DFT results

V<sub>3</sub>Si<sub>2</sub>O<sub>5</sub>(OH)<sub>4</sub> [P31m, #157]
functional: r2SCAN+U+rVV10
E<sub>f</sub>: -2.1 eV/atom

La5Sc [P-62m]
functional: r2SCAN
E<sub>f</sub>: 0.0 eV/atom

SrMnF<sub>6</sub> [R-3m, #166]
functional: r2SCAN+U
E<sub>f</sub>: -3.3 eV/atom

CaV2O6 [C222]
functional: r2SCAN
E<sub>f</sub>: -2.8 eV/atom
measured: CaV2O6 (C2/m): formation enthalpy = -2330 kJ/mol (298 K)

BaSr2F7 [C2/m]
functional: r2SCAN
E<sub>f</sub>: -3.7 eV/atom

Ag2ZrS3 [C2/m]
functional: r2SCAN
E<sub>f</sub>: -0.9 eV/atom

CsBaTmCl<sub>6</sub> [P-31c, #163]
functional: r2SCAN+rVV10
E<sub>f</sub>: -2.7 eV/atom

Y<sub>2</sub>ScRhPd<sub>2</sub>Sn<sub>3</sub> [Amm2, #38]
functional: r2SCAN
E<sub>f</sub>: -1.0 eV/atom

AgAu<sub>6</sub>Sn [Amm2, #38]
functional: r2SCAN
E<sub>f</sub>: 0.0 eV/atom

Y<sub>4</sub>Pd<sub>2</sub>InGe<sub>4</sub> [C2/m, #12]
functional: r2SCAN
E<sub>f</sub>: -1.0 eV/atom

C<sub>15</sub>H<sub>13</sub>ClN<sub>4</sub>O<sub>2</sub> [P-1, #2]
functional: r2SCAN+rVV10
E<sub>f</sub>: -0.1 eV/atom

GdCoOs [Imma, #74]
functional: r2SCAN
E<sub>f</sub>: -0.2 eV/atom

NaTl<sub>2</sub>PaS<sub>4</sub> [P2/m, #10]
functional: r2SCAN+rVV10
E<sub>f</sub>: -1.3 eV/atom

Pa<sub>2</sub>SI<sub>8</sub> [C2/m, #12]
functional: r2SCAN+rVV10
E<sub>f</sub>: -1.1 eV/atom

SmCr<sub>2</sub>B<sub>6</sub> [Immm, #71]
functional: r2SCAN
E<sub>f</sub>: -0.5 eV/atom

Sc8FeGa2 [C2/m]
functional: r2SCAN
E<sub>f</sub>: -0.3 eV/atom

Cs<sub>3</sub>HoSb<sub>2</sub> [Ibam, #72]
functional: r2SCAN+rVV10
E<sub>f</sub>: -0.8 eV/atom

BaPt<sub>2</sub>As<sub>2</sub> [C2/m, #12]
functional: r2SCAN
E<sub>f</sub>: -0.8 eV/atom

Cu6ZnAl5 [Immm]
functional: r2SCAN
E<sub>f</sub>: -0.2 eV/atom

CsTmMgS<sub>3</sub> [Cmcm, #63]
functional: r2SCAN+rVV10
E<sub>f</sub>: -2.0 eV/atom

Pt<sub>5</sub>Ge [P-1, #2]
functional: r2SCAN
E<sub>f</sub>: -0.1 eV/atom

Ba<sub>2</sub>Cu<sub>2</sub>PuSe<sub>5</sub> [C2/m, #12]
functional: r2SCAN+rVV10
E<sub>f</sub>: -1.6 eV/atom

Ni<sub>12</sub>GeB<sub>5</sub> [Immm, #71]
functional: r2SCAN
E<sub>f</sub>: -0.3 eV/atom

LaAu<sub>2</sub>Bi [P6<sub>3</sub>/mmc, #194]
functional: r2SCAN+rVV10
E<sub>f</sub>: -0.8 eV/atom

C<sub>8</sub>H<sub>20</sub>Cl<sub>5</sub>Hg<sub>2</sub>N [P-1, #2]
functional: r2SCAN+rVV10
E<sub>f</sub>: -0.3 eV/atom

Ag<sub>3</sub>(AsO<sub>4</sub>)<sub>2</sub> [P-1, #2]
functional: r2SCAN
E<sub>f</sub>: -0.8 eV/atom

Cu<sub>3</sub>Au<sub>2</sub>Ga<sub>2</sub> [C2/m, #12]
functional: r2SCAN
E<sub>f</sub>: -0.1 eV/atom

CsSrIrH<sub>6</sub> [P312, #149]
functional: r2SCAN
E<sub>f</sub>: -0.5 eV/atom

Li2BiPuO6 [R-3]
functional: r2SCAN
E<sub>f</sub>: -2.1 eV/atom

TiNb<sub>14</sub>Pt [Cmmm, #65]
functional: r2SCAN
E<sub>f</sub>: -0.1 eV/atom

MnFeSe<sub>4</sub> [C2/m, #12]
functional: r2SCAN+rVV10
E<sub>f</sub>: -0.5 eV/atom

Np<sub>2</sub>AsH<sub>2</sub>S [P-3m1, #164]
functional: r2SCAN
E<sub>f</sub>: -1.3 eV/atom